{"formula": "alpha-Al2O3", "sg": "R-3c", "case": "Zn on Al's site, charge 0, spin 1/2, about C1 symmetry, nucleus: O with 3 Al at 1.89 to 1.99 Å and 1 Zn at 2.08 Å, with the most spin", "xc": "r²SCAN on HSE06 geometries", "remark": "in a test radical the isotropic part was over 25% off the all-electron value", "¹⁷O A_iso [MHz]": -47.4, "¹⁷O dipolar hyperfine coupling T (A∥ = a_iso + 2T) [MHz]": -45.0}
{"formula": "monoclinic HfO2", "sg": "P21/c", "case": "F on O's site next to N on O's site, charge -1, spin 1/2, on the O site with 4 Hf at a mean 2.20 Å and the O site with 3 Hf at a mean 2.08 Å, about C1 symmetry, nucleus: O with 4 Hf at 2.12 to 2.29 Å, 2.13 Å from the atom with the most spin", "xc": "PBEsol on HSE06 geometries", "¹⁷O A_iso [MHz]": -0.82, "¹⁷O dipolar hyperfine coupling T (A∥ = a_iso + 2T) [MHz]": -5.99, "e²qQ/h for ¹⁷O [MHz]": 0.28, "net unpaired spin inside the atomic Voronoi polyhedron [electrons]": 0.077}
{"formula": "alpha-quartz SiO2", "sg": "P3221", "case": "F on O's site next to Mg on Si's site, charge 0, spin 1/2, about C1 symmetry, nucleus: O with 1 Si at 1.67 Å and 1 Mg at 1.99 Å, with the most spin", "xc": "DD-PBE0 on HSE06 geometries", "remark": "HSE06, which gave the structure, may spread the hole too far", "¹⁷O A_iso [MHz]": -55.1, "¹⁷O dipolar hyperfine coupling T (A∥ = a_iso + 2T) [MHz]": -136, "e²qQ/h for ¹⁷O [MHz]": -15.7, "net unpaired spin inside the atomic Voronoi polyhedron [electrons]": 0.928}
{"formula": "zinc monoxide (ZnO)", "case": "Li dopant on a Zn site complexed with a vacant Zn site, charge -2, spin 1/2, about C1 symmetry, nucleus: O with 3 Zn at 1.93 to 1.94 Å and 1 Li at 1.96 Å, 2.95 Å from the atom with the most spin", "xc": "PBEsol on HSE06 geometries", "¹⁷O A_iso [MHz]": -4.12, "¹⁷O dipolar hyperfine coupling T (A∥ = a_iso + 2T) [MHz]": -8.46, "e²qQ/h for ¹⁷O [MHz]": 2.43, "net unpaired spin inside the atomic Voronoi polyhedron [electrons]": 0.051}